First-principles data

formula  space group  method  remark  total magnetic moment per atom [μ_B/atom]
Zr2Be4H3  P-6m2, hexagonal  PBE  -  0.00
BiOsS  P21/c, monoclinic  r2SCAN+rVV10  -  0.00
La2Cr2O3S2  I4/mmm, tetragonal  r2SCAN  -  0.00
TiNbH6  Pm-3, cubic  r2SCAN  -  0.00
spinel ZnCo2S4  -  r2SCAN  -  0.00
BaFe2P2  I4/mmm, tetragonal  PBE  -  0.00
manganese aluminate spinel  -  r2SCAN  -  0.00
Cs3In8Pb  I-4m2, tetragonal  r2SCAN  -  0.00
Cu4FeS12  P2/m, monoclinic  PBE  -  0.00
lithium manganese oxide (LiMn2O4)  R-3m, rhombohedral  r2SCAN+U  -  0.29
CaTiS2  R-3m, rhombohedral  PBEsol  the magnetic order is undecided  0.00
Ra2MgCl6  Fm-3m, cubic  r2SCAN+rVV10  -  0.00
CaCo4O5  I-4  r2SCAN+U  -  0.00
Ti2SiO6  P42/mnm, tetragonal  r2SCAN  -  0.00
SnHPO3  Cc  r2SCAN+rVV10  -  0.00
IrSbP  P21212, orthorhombic  r2SCAN  -  0.00
Ba4Co2Ga2O11  R-3m, rhombohedral  r2SCAN+U  -  0.00
Cs15Fe2O3  P321, trigonal  r2SCAN  -  0.01
NaCa2Tl  Fm-3m, cubic  r2SCAN  -  0.00
Sc3Cr2Si3  Cmcm, orthorhombic  r2SCAN  -  0.00
SrMnHf2O6  Pmn21  r2SCAN+U  -  0.00
ZrBeSi  I41md, tetragonal  r2SCAN  -  0.00
(C4H8O2)(C2I2)  C2/m  r2SCAN+D4  -  0.00
CsPtSn  F-43m, cubic  r2SCAN  -  0.00
CeRuCuP2  P4/nmm, tetragonal  r2SCAN  -  0.19
Sc2Mo3Si4  Pnma, orthorhombic  r2SCAN  -  0.00
Rh2VGe  I4/mmm  PBE  -  0.28
AgBS3  Cc, monoclinic  r2SCANh  -  0.00
BaSbBr  Pnma, orthorhombic  r2SCAN+rVV10  -  0.00
Lu2MnTcO6  P21/c, monoclinic  r2SCAN+U  -  0.20
BeTiN2  P3m1, trigonal  r2SCAN+rVV10  -  0.00
AlHSe  Pbca  r2SCAN+rVV10  -  0.00